Q: What does MS1 give for a neutral Al-on-Ti antisite in TiPd4Al3 [R-3m] (32-atom cell, from the pure elements) (remark: doubtful: it includes the strain energy of another functional's geometry)?
A: The defect formation enthalpy ΔH$_{f}$ is -0.44 eV.

Q: What does MACE-MPA-0 (machine-learned potential) give for a neutral Ag-on-Co antisite in Co4AgSe8 [I-4m2] (26-atom cell, from the pure elements)?
A: The defect formation enthalpy ΔH$_{f}$ is 1.53 eV.

Q: What does HSE06 give for a neutral missing Al atom (v$_\text{Al}$) (12-fold site) in NbCoAl$_{5}$ intermetallic [P4/mmm] (28-atom host supercell, chemical potentials taken from the elemental phases) (remark: doubtful: it includes the strain energy of another functional's geometry)?
A: The defect formation enthalpy ΔH$_{f}$ is 0.88 eV.

Q: What does r2SCAN give for a neutral In antisite on the Al site (In$_\text{Al}$) (site 2 of 3) in In$_{2}$Ga$_{3}$Al$_{3}$Sb$_{8}$ (indium gallium aluminum antimonide) [P1] (32-atom host supercell, chemical potentials taken from the elemental phases)?
A: The defect formation enthalpy ΔH$_{f}$ is 0.14 eV.